{"compound": "Cu(HSeO3)2", "space_group": "P2_1/c", "method": "r2SCAN meta-GGA", "atomic volume [Å3/atom]": 12.6}
{"compound": "scandium bismuth selenide (Sc5Bi4Se)", "space_group": "I4/mmm", "method": "r²SCAN+rVV10", "atomic volume [Å3/atom]": 25.5}